* N diffusion along the coincidence interface of Ru(0001) with O-terminated α-quartz SiO2(0001), matched at 13:4 surface cells, rotated by 13.9°, SiO2 strained by -0.9% and -0.9%: PBEsol (remark: the same calculation in r2SCAN missed its lab check; an idealized interface; some host atoms leave their sites in the lowest form) ΔE(N_i) relative to the most stable N state there 0.00 eV
* HfO2 on Si(001), added Cl atom (bonded to 1 Si at 2.14 Å and 1 Hf at 2.73 Å with an angle of 113°; 1.0 Å into the amorphous HfO2 from the interface) at a Si dangling bond (backed by three Si) with added Cl (charge 0; at the interface) in a stack: HSE06 (remark: one small model of the interface) q_IAO(Cl) in the ground state -0.20 e
* an O vacancy with added N near the interface of amorphous HfO2 on monolayer WS2, 1.1 Å into the amorphous HfO2 from interface 1: r2SCAN+rVV10 (remark: one site in one model; the defect moves or rebonds away from this site; a lower structure may be missing; not checked against measurements) energy of the passivation reaction with N2 molecules as the atom reservoir, Fermi level at the mid-gap of monolayer WS2, exothermic < 0 2.09 eV, passivation reaction energy (negative if exothermic) from NH3, releasing 3/2 H2 (Fermi level at mid-gap of monolayer WS2) 3.08 eV
* Si-I, Bi_{Si}–Se_{Si}, charge-state-specific ground-state geometry: DD-r2SCAN relaxation volume ΔV_rel of the +1 charge state, Fermi energy at the valence band edge 18.8 Å3, relaxation volume in charge state +1 with the Fermi level at the conduction band minimum 16.0 Å3, dΔE_f/dε for (001) in-plane biaxial strain (positive in tension), q = +1, εF = 0 at the VBM -147 meV/%, rate of change of the formation energy with uniaxial-stress tensile strain along [110], q = +1, Fermi energy at the valence band edge, lowest value over orientations -104 meV/%, strain coefficient of the formation energy (tension positive) for uniaxial loading along [110] with free lateral relaxation, most positive over orientations, charge +1, Fermi level at EV -33 meV/%
* gaseous BH(iPr)2, name: diisopropylborane: ωB97X-D3(BJ) center–ligand internuclear distance R(B–H) 1.210 Å, center–ligand internuclear distance R(B–C) 1.570 Å, C-B-C bond angle 122 degrees, θ(C–B–H) 119 degrees
* theta-Al2O3, Hf_{Al}–Si_{Al}, charge state -2, Cs symmetry: PBEsol at r2SCAN's lattice average distance between the defect Si atom and 3 neighboring O atoms 1.740 Å
* α-quartz SiO2(10-10) with a vicinal OH density of 7.6 per nm², band of the Si-O stretch of OH bonded to Si (the lower in wavenumber of 2 such; 5 modes per cell), simulation cell of 1.3 nm²: PBEsol average length of the stretching bonds 1.645 Å
* PdSi (Pnma), free-standing 1.84 nm thick (001) film, 24 atomic layers, both faces Si-terminated and cut 0.73 Å above the next Pd layer, 300 K, current along [010]: RPBE on rescaled r2SCAN geometries (remark: not checked against measurements) width-normalised Sharvin conductance GSh/W 11.4 G₀/nm, Sharvin conductance per unit area 0.476 ×10¹⁵ S/m², ballistic G/A as a fraction of the bulk value 0.980, conductivity relative to bulk at the same constant relaxation time 0.811
* reaction Co(iPr-amd)2* → Co(CH3CH(CH3)NC(CH2)NCH(CH3)CH3)(iPr-amd)* + H* on Si-terminated CoSi2(111) precovered with 4.0 CH3 per nm², 1.49 nm² cell, iPr-amd: N,N'-diisopropylacetamidinate: harmonic transition-state theory on RPBE//rev-vdW-DF2 (remark: may be too fast, as any rise to the separated fragments isn't counted; may be bound too weakly, as this method favours another spin; the reactant is unbound in this method, so this means little) log10 k_fwd (s⁻¹) at 200 °C -10.0, log10 k_fwd (s⁻¹) at 300 °C -6.1, log10 k_fwd (s⁻¹) at 400 °C -3.4
* adsorbed SiH2I2 on the silicon-terminated (10-12) surface of TaSi2 already bearing 7.9 CH3 per square nanometer, A = 1.53 nm²: rev-vdW-DF2 (remark: the surface itself rearranges; an adsorbed state may be short-lived; it may split as it lands; the layer has a lower arrangement that the search missed) net atoms-in-molecules (AIM) charge of the adsorbate 0.03 e, adsorbate-induced work function change -0.17 eV, largest harmonic frequency of the adsorbed species 2194 cm-1
* amorphous In-Zn-O with In:Zn = 1:2, O atom (bonded to 1 In and 3 Zn; 2.41 Å from the defect) at an O vacancy holding two H (charge 0; as two H on metals; the missing O was bonded to 1 In and 3 Zn; nearest metals Zn at 1.8 Å, In at 1.8 Å, Zn at 2.2 Å, Zn at 2.7 Å and In at 3.2 Å): HSE06 on r2SCAN geometries (remark: such values missed their lab check; a learned potential made the glass) electric quadrupole coupling constant C_Q of the O-17 nucleus -2.13 MHz
* C2H4 on the bare MgO(100) surface, undissociated, 0.71 molecules/nm²: r2SCAN+rVV10 net QTAIM charge of the adsorbate -0.03 e, vacuum level shift ΔE_vac due to adsorption -0.08 eV
* hydroxylated monoclinic HfO2(-111) with 2.3 terminal and 2.3 bridging OH/nm², reaction O-H* + FeCp2 → O-Fe(C5H5)* + CpH (first ligand exchange), surface supercell of 1.31 nm²: r2SCAN+rVV10 (remark: not checked against measurements; the path was followed in a higher electronic state) reaction energy to the adsorbed product state, referenced to the separated reactants, before desorption 0.66 eV, energy needed to release the adsorbed product into the gas phase 0.12 eV
* vapor-phase conversion of SiH(CH3)3 and NH2 into SiH(CH2)(CH3)2 and NH3 by an abstraction mechanism: PW6B95-D3(BJ)//ωB97X-D3(BJ) heat of reaction ΔH at 298 K -22.8 kJ mol⁻¹
* reaction Ru(tmm)(CO)3* → Ru(tmm)(CO)2* + CO* on Ru(10-15) precovered with 8.9 O per nm², 1.69 nm² cell, tmm: trimethylenemethane: harmonic transition-state theory on rev-vdW-DF2 (remark: this method missed its lab check on clean surfaces' barriers; the layer has a lower arrangement that the search missed; the barrier may be far too high, as the path may not begin at the reactant's lowest pose; the layer rearranges into a higher form than its reference, and a lower one may exist; the search may have missed a lower arrangement of the layer; may be too fast, as any rise to the separated fragments isn't counted) decadic logarithm of the reactive sticking coefficient at 300 °C in the absence of blocking by the layer 0.0
* the reaction SiH4* → SiH3* + H* on Si-terminated NiSi2(111) precovered with 7.8 Cl per nm², 1.15 nm² cell: harmonic transition-state theory on rev-vdW-DF2 (remark: this method missed its lab check on clean surfaces' barriers; the surface itself rearranges; the layer rearranges into a higher form than its reference, and a lower one may exist) log10 k_fwd (s⁻¹) at 200 °C -7.6, log10 k_fwd (s⁻¹) at 300 °C -4.4, log10 k_fwd (s⁻¹) at 400 °C -2.1, log10 of the site-normalized backward rate constant in s⁻¹ at unit coverages, 300 °C 7.1, decadic logarithm of the reactive sticking coefficient at 300 °C in the absence of blocking by the layer -16.6
* reaction Ir(acac)(CO)2* → Ir(CH3C(O)CC(CH3)O)(CO)2* + H* on Ir(211) precovered with 5.5 H per nm², 1.82 nm² cell, acac: acetylacetonate: RPBE//rev-vdW-DF2 (remark: an adsorbed state may be short-lived; the barrier may be far too high, as the path may not begin at the reactant's lowest pose) activation energy from the adsorbed reactant 0.64 eV
* the reaction Cu(hfac)2* → Cu(CF3C(O)CC(CF3)O)(hfac)* + H* on Al/Cu-terminated η2-CuAl(001) (axes b < c < a), hfac: hexafluoroacetylacetonate: rev-vdW-DF2 (remark: this method missed its lab check; it probably has a faster way to split; only an estimate, as no saddle converged; further bonds break past the saddle) activation energy from the adsorbed reactant 1.07 eV, apparent activation barrier, referenced to the gas-phase reactant -4.17 eV
* bare monoclinic ZrO2(-111), ordered monolayer of the phosphonic acid C11H26NO3P (R-PO(OH)2 → RPO3H* + H*, R = 11-aminoundecyl, H* on a surface anion), 4.51 molecules per nm², 2 per cell: rev-vdW-DF2 (remark: this kind of calculation missed its lab check; a proton has passed between the heads, so the equation gives their average form) SAM thickness (uncoated surface's top atom to molecules' top atom, H atoms excluded) 14.8 Å
* WO2Cl2* → WO2Cl* + Cl* on O-precovered, Si-terminated tetragonal WSi2(112) (12.9 O/nm²), A = 1.24 nm²: optB88-vdW//rev-vdW-DF2 (remark: the same calculation in rev-vdW-DF2 missed its lab check on clean surfaces' barriers; the surface itself rearranges; may include a further rebuilding of the surface; it binds differently on the clean surface) TS energy shift, covered minus clean surface, gas-referenced 1.95 eV
* C-type Y2O3, Ge_{Y}–N_{O}, charge +3, spin 1/2, on the Y site with 6 O at a mean 2.28 Å, about C1 symmetry, nucleus: Y with 6 O at 2.20 to 2.42 Å, 3.27 Å from the atom with the most spin: PBEsol on HSE06 geometries (remark: the isotropic part lacks core polarization) A_iso(⁸⁹Y) -7.21 MHz, ⁸⁹Y dipolar hyperfine coupling constant T (A∥ = A_iso + 2T) -0.99 MHz
* Zn- and W-codoped o-Hf0.5Zr0.5O2 (Pca2₁), Zn at 3.12% and W at 3.12% of the cation sublattice, relaxed lattice parameters and positions (zero stress), one Hf15Zr15ZnWO64 SQS, no configurational averaging: r2SCAN+rVV10 (remark: not checked against measurements) unit-cell parameter a 5.247 Å, lattice parameter b 5.031 Å, c 5.059 Å
* amorphous In-Zn-O with In:Zn = 2:1, O vacancy (charge +2): r2SCAN (remark: not checked against measurements; a learned potential made the glass; with the core hole its sign may differ; some sites aren't minima in HSE06; some sites include a lasting rearrangement of the glass) 1σ spread over 35 sites of the initial-state O 1s core-level shift, site-averaged over O atoms within 4 Å of the defect, relative to those atoms without the defect 0.14 eV
* nitrogen vacancy (V_N) in the vicinity of the Al2SiO5/GaN(0001) interface, 6.1 Å deep in GaN from interface 2, the N-polar (000-1) face of GaN in contact with Al2SiO5, 4-fold Ga coordinated: HSE06 (remark: one site in one model) net spin moment of the cell at charge 0 1 Bohr magnetons, d(Ga–Ga), shortest across the vacancy in the 0 charge state 2.89 Å, max. Hirshfeld spin per atom (Ga, q = 0) 0.15 Bohr magnetons